Simulation summary

Task: estimate the DFT (r2SCAN) result for CsCuC₂ (space group P4₂/mmc).
Answer: C11 149 GPa, C12 4.1 GPa, C13 8.6 GPa, C33 21.1 GPa, C44 2.3 GPa and C66 1.2 GPa